Simulation summary

Sc2In2YN5 in Imm2 by SevenNet-0 (machine-learned potential) -> Hill-averaged shear modulus GH 85.38 GPa, VRH-averaged elastic modulus E 220.1 GPa, VRH Poisson's ratio 0.289, speed of sound (longitudinal, polycrystalline) 6.809 km s⁻¹, transverse wave speed cT in a polycrystalline solid 3.711 km s⁻¹, Debye temperature from elastic constants 526.6 K
NiCuAl2 in Imm2 by PET-OMat-S (machine-learned potential) -> Hill-averaged shear modulus GH 74.33 GPa, VRH-averaged elastic modulus E 184.6 GPa, VRH Poisson's ratio 0.242, speed of sound (longitudinal, polycrystalline) 6.224 km s⁻¹, transverse wave speed cT in a polycrystalline solid 3.632 km s⁻¹, Debye temperature from elastic constants 510.3 K
wurtzite boron monophosphide by optB88-vdW -> Hill-averaged shear modulus GH 163.8 GPa, VRH-averaged elastic modulus E 365.8 GPa, energy difference ΔE with respect to the P63/mmc phase -369.9 meV atom⁻¹, VRH Poisson's ratio 0.116, Vickers hardness predicted by an empirical model 24.74 GPa [observed: BP (F-43m): shear modulus = 136 GPa, Young's modulus = 324 GPa, Poisson's ratio = 0.19; BP (sphalerite, F-43m): microindentation hardness = 37 GPa (low-temperature form)]
Ge5Sn7 in P3m1 by DFT-PBE (remark: doubtful) -> Hill-averaged shear modulus GH 24.82 GPa, VRH-averaged elastic modulus E 62.38 GPa, elastic modulus C11 75.96 GPa, elastic modulus C12 29.78 GPa, VRH Poisson's ratio 0.257, Vickers hardness predicted by an empirical model 3.747 GPa
GaAs (gallium monoarsenide) by PBE+D3 -> Hill-averaged shear modulus GH 40.71 GPa, VRH-averaged elastic modulus E 100.8 GPa, elastic modulus C11 101.9 GPa, elastic modulus C12 45.44 GPa, elastic modulus C44 52.01 GPa [observed: shear modulus = 46.6 GPa, Young's modulus = 119 GPa (single crystal), C11 = 118.8 GPa (zinc blende), C12 = 53.8 GPa (zinc blende, 300 K), C44 = 60.4 GPa]
rock-salt lanthanum monoantimonide in Fm-3m by MACE-MPA-0 (machine-learned potential) -> Hill-averaged shear modulus GH 31.46 GPa, VRH-averaged elastic modulus E 77.94 GPa, elastic modulus C11 118.9 GPa, elastic modulus C12 15.11 GPa, elastic modulus C44 22.23 GPa, VRH Poisson's ratio 0.239
alpha-CdSO4 in Pmn21 by DFT-PBEsol -> Hill-averaged shear modulus GH 26.42 GPa, VRH-averaged elastic modulus E 69.17 GPa
Fe6CoPt in P4/mmm by PET-OMat-S (machine-learned potential) -> Hill-averaged shear modulus GH 71.53 GPa, VRH-averaged elastic modulus E 187.6 GPa, elastic modulus C11 281.6 GPa, elastic modulus C12 68.82 GPa, elastic modulus C13 143.9 GPa, elastic modulus C33 217.9 GPa
Hf2Zn in I4/mmm by PET-MAD-S 1.6 (machine-learned potential) -> Hill-averaged shear modulus GH 44.18 GPa, VRH-averaged elastic modulus E 116.3 GPa, elastic modulus C11 156.8 GPa, elastic modulus C12 51.77 GPa, elastic modulus C13 101.6 GPa, elastic modulus C33 136.1 GPa
PtSn3S5Se3 in Pm by MACE-MPA-0+D3(BJ) (machine-learned potential) -> Hill-averaged shear modulus GH 23.55 GPa, VRH-averaged elastic modulus E 59.26 GPa, VRH Poisson's ratio 0.258
CdHgZnSe3 in C2221 by PET-OMat-S (machine-learned potential) -> Hill-averaged shear modulus GH 18.23 GPa, VRH-averaged elastic modulus E 48.40 GPa, max. Γ phonon freq. (computed cell) 192.9 cm^-1, configurational energy (Imm2 ordering taken as zero) 0.195 meV atom⁻¹, VRH Poisson's ratio 0.328, speed of sound (longitudinal, polycrystalline) 3.417 km s⁻¹
CaBi3 in Pm-3m by PET-MAD-S 1.6 (machine-learned potential) -> Hill-averaged shear modulus GH 5.72 GPa, VRH-averaged elastic modulus E 16.52 GPa, elastic modulus C11 50.16 GPa, elastic modulus C12 47.74 GPa, elastic modulus C44 13.82 GPa, VRH Poisson's ratio 0.443
rock-salt ScSb in Fm-3m by MACE-MPA-0 (machine-learned potential) -> Hill-averaged shear modulus GH 40.40 GPa, VRH-averaged elastic modulus E 100.6 GPa, elastic modulus C11 151.0 GPa, elastic modulus C12 23.43 GPa, elastic modulus C44 29.51 GPa, VRH Poisson's ratio 0.246
rock-salt GeSe in Fm-3m by DFT-PBEsol -> Hill-averaged shear modulus GH 49.45 GPa, VRH-averaged elastic modulus E 119.0 GPa, elastic modulus C11 187.5 GPa, elastic modulus C12 6.24 GPa, elastic modulus C44 32.16 GPa, VRH Poisson's ratio 0.203
Sc2Sb2S3Te3 in C2/m by PBE+D3(BJ) -> Hill-averaged shear modulus GH 22.41 GPa, VRH-averaged elastic modulus E 55.20 GPa
YInN2 in P4/mmm by DFT (LDA) -> Hill-averaged shear modulus GH 112.0 GPa, VRH-averaged elastic modulus E 277.5 GPa, elastic modulus C11 337.1 GPa, elastic modulus C12 86.42 GPa, elastic modulus C13 104.9 GPa, elastic modulus C33 324.7 GPa
B2NP in R3m by SevenNet-0 (machine-learned potential) -> Hill-averaged shear modulus GH 77.80 GPa, VRH-averaged elastic modulus E 211.4 GPa, elastic modulus C11 379.0 GPa, elastic modulus C12 298.4 GPa, elastic modulus C13 96.68 GPa, elastic modulus C33 504.5 GPa
ilmenite-type magnesium metastannate in R-3 by DFT-PBEsol -> Hill-averaged shear modulus GH 77.91 GPa, VRH-averaged elastic modulus E 199.4 GPa, elastic modulus C11 287.2 GPa, elastic modulus C12 123.2 GPa, elastic modulus C13 81.83 GPa
Cd4PTe2Br in Pmm2 by PET-OMat-S+D3(BJ) (machine-learned potential) -> Hill-averaged shear modulus GH 10.12 GPa, VRH-averaged elastic modulus E 27.48 GPa
rock-salt InN in Fm-3m by DFT-PBEsol -> Hill-averaged shear modulus GH 104.9 GPa, VRH-averaged elastic modulus E 263.3 GPa, elastic modulus C11 288.0 GPa, elastic modulus C12 124.9 GPa, elastic modulus C44 124.1 GPa, VRH Poisson's ratio 0.255
Sr2PH in P4/mmm, on the lattice of Sr2AsH by PET-MAD-S 1.6 (machine-learned potential) -> Hill-averaged shear modulus GH 24.90 GPa, VRH-averaged elastic modulus E 60.05 GPa, elastic modulus C11 75.57 GPa, elastic modulus C12 28.07 GPa, elastic modulus C13 3.47 GPa, elastic modulus C33 85.90 GPa
Nb3Mo3RhAl in Pmm2 by PET-OMat-S (machine-learned potential) -> Hill-averaged shear modulus GH 90.35 GPa, VRH-averaged elastic modulus E 235.6 GPa, VRH Poisson's ratio 0.303, speed of sound (longitudinal, polycrystalline) 6.026 km s⁻¹, transverse wave speed cT in a polycrystalline solid 3.201 km s⁻¹, Debye temperature from elastic constants 419.2 K
In2AlNAs2 in Imm2 by PET-MAD-S 1.6 (machine-learned potential) -> Hill-averaged shear modulus GH 35.94 GPa, VRH-averaged elastic modulus E 94.01 GPa
MgMnO2 in P3m1 by rigid-ion Morse (force field) -> Hill-averaged shear modulus GH 22.89 GPa, VRH-averaged elastic modulus E 63.94 GPa, elastic modulus C11 151.4 GPa, elastic modulus C12 84.21 GPa, elastic modulus C13 71.39 GPa, elastic modulus C33 171.2 GPa